| Compound | Space group | Case | Theory | Result |
|---|---|---|---|---|
| Pb4Ru4O13 | F-43m | - | r²SCAN | mean atomic volume 13 A^3/atom |
| CoFe7 | Im-3m | (310) surface | r²SCAN | E_surf 2.6 J/m^2 |